r2SCAN+rVV10 gives SnCu2Cl6 [R-3, no. 148] an exfoliation energy of 16.3 meV Å⁻², an exfoliation energy of 62 meV/atom, a single-layer ionization energy (IE) of 6.01 eV and an electron affinity (EA) of a single layer of 4.96 eV.

r2SCAN with HSE06 band edges gives a F(O) center in Zn3CaO4 [Cm, no. 8] (Wyckoff site 2a, (x, y, z) = (0.57, 0, 0.25), atomic chemical potentials minimizing the defect formation energy) a formation energy with the Fermi level at midgap of -0.51 eV.

r2SCAN predicts that the (100) face of InCu4Mg [F-43m, no. 216] (a half-occupied layer of Mg termination above 2 Cu) has a scalar surface stress ½ Tr f (positive if tensile) of 0.6 N/m.

r2SCAN gives the (0001) surface of BaSr2MgSi2O8 [P-3m1] (ending in half a plane of BaO2 over Si) a theoretical electronic band gap of the surface of 4.46 eV.